| Compound | Space group | Functional | Result |
|---|---|---|---|
| ordered Ba₀.₈Sr₀.₂Te | I4/mmm | r2SCAN+rVV10 | compression modulus 33 GPa |
| PbInBrF₂ | P2₁/m | r2SCAN+rVV10 | atomic volume 24.3 Å³/atom |
| C₈H₄CuN₂O₄ | Pnma | r2SCAN+rVV10 | ∂E_g/∂p 28.0 meV/GPa; computed band-gap deformation potential dE_g/d ln V -0.87 eV; computed slope of the minimum direct gap vs. ln(V/V_0) -1.14 eV; logarithmic derivative of the magnetic moment with respect to volume 0.07; K 30.9 GPa |
| NpCCl | C2/m | HSE06 hybrid DFT | computed energy band gap 0.45 eV |